Computed values

Within HSE06, IrRhPt10 in I4/mmm is found to have a DOS within ~0.4 eV of EF of 1.109 states/eV per atom and an alloy formation enthalpy from the P4/mmm parent compounds RhPt₅ and IrPt₅ of -2.839 meV atom⁻¹. Within PBEsol, MgTaN₂ in R-3m, no. 166 is found to have a DOS within ~0.4 eV of EF of 0.271 states/eV per atom. Within WC, ordered Ag₅Si₀.₅Ge₀.₅ in Imm2, no. 44 is found to have a DOS within ~0.4 eV of EF of 0.325 states/eV per atom. Within r2SCAN, ZrMoCN in P31m, no. 157 is found to have a DOS within ~0.4 eV of EF of 0.439 states/eV per atom. Within HSE12s, Ti₆HfSiC₄ in P-6m2, no. 187 (at the lattice parameters of Ti₆AlSiC₄) is found to have a DOS within ~0.4 eV of EF of 0.322 states/eV per atom. InSnBi in Cm, no. 8 was studied in SOGGA11, where its DOS within ~0.4 eV of EF equals 0.544 states/eV per atom. Within r2SCAN, Ta₂NbN₃ in P6₃/mmc, no. 194 is found to have a DOS within ~0.4 eV of EF of 0.257 states/eV per atom. LiCaZn₄Ga₂Al₂ in C222, no. 21 was studied in r2SCAN+D3(BJ), where its DOS within ~0.4 eV of EF equals 0.340 states/eV per atom. Within AM05, Ag₂Cu₃Al₂ in C2/m, no. 12 is found to have a DOS within ~0.4 eV of EF of 0.255 states/eV per atom. Ba2Sc2AsP in Imma was studied in r2SCAN+SOC, where its DOS within ~0.4 eV of EF equals 0.878 states/eV per atom and its alloy formation enthalpy from the P4/nmm parent compounds BaScAs and BaScP equals 1.922 meV atom⁻¹. V₅FeRu₂ in Cmmm, no. 65 was studied in AM05, where its DOS within ~0.4 eV of EF equals 1.116 states/eV per atom. Within WC, ZrNb₅C₆ in P4/mmm, no. 123 is found to have a DOS within ~0.4 eV of EF of 0.354 states/eV per atom. Within r2SCAN, Sc₈CoIr in P-1, no. 2 is found to have a DOS within ~0.4 eV of EF of 1.055 states/eV per atom, a maximum zone-centre vibrational frequency of the computational cell of 260.1 1/cm and an alloy formation enthalpy from the I4/m parent compounds Sc₄Co and Sc₄Ir of -2.055 meV atom⁻¹. TiMoGeC₃ in P3m1, no. 156 (+0.8% equibiaxial strain in (0001)) was studied in LDA, where its DOS within ~0.4 eV of EF equals 0.199 states/eV per atom. L12 CrPd₃ was studied in r2SCAN, where its DOS within ~0.4 eV of EF equals 1.108 states/eV per atom and its largest atomic spin magnetic moment equals 3.573 μ_B. Ta₆CN₅ in Amm2, no. 38 was studied in HSE06, where its DOS within ~0.4 eV of EF equals 0.109 states/eV per atom. Within SCAN+rVV10, W₄AlB in I422, no. 97 is found to have a DOS within ~0.4 eV of EF of 0.561 states/eV per atom and an alloy formation enthalpy from the I4/mcm parent compounds W₂B and W₂Al of 100.8 meV atom⁻¹. NiPt₃Al₈ in Pm-3m, no. 221 was studied in HSE06, where its DOS within ~0.4 eV of EF equals 0.347 states/eV per atom. Within r2SCAN-L, Mg₄IrCu in I422, no. 97 is found to have a DOS within ~0.4 eV of EF of 0.294 states/eV per atom. Ta2W2Ru in Fmmm was studied in r2SCAN+D3(BJ)-ATM, where its DOS within ~0.4 eV of EF equals 0.661 states/eV per atom. Zr8AgAuIn2 in C2/m (+3% biaxial strain in the (001) plane) was studied in r2SCAN+SOC, where its DOS within ~0.4 eV of EF equals 0.956 states/eV per atom and its mean in-plane stress σ∥ (positive = tensile) equals 0.677 GPa. Within PBEsol, Si₅C in P-6m2, no. 187 is found to have a DOS within ~0.4 eV of EF of 0.154 states/eV per atom. Mg₄Au₄Al₃Ga in P-43m, no. 215 was studied in r2SCAN, where its DOS within ~0.4 eV of EF equals 0.371 states/eV per atom, its maximum zone-centre vibrational frequency of the computational cell equals 286.3 1/cm and its alloy formation enthalpy from the F-43m parent compounds MgAuGa and MgAuAl equals -1.368 meV atom⁻¹. Within PBEsol, Hf₃As₄ in I-43d, no. 220 is found to have a DOS within ~0.4 eV of EF of 0.211 states/eV per atom, a shear modulus (VRH average) of 71.76 GPa, a Young's modulus (Voigt–Reuss–Hill average) of 181.7 GPa, a stiffness matrix element C11 of 239.3 GPa, a stiffness matrix element C12 of 74.70 GPa and a stiffness matrix element C44 of 65.47 GPa.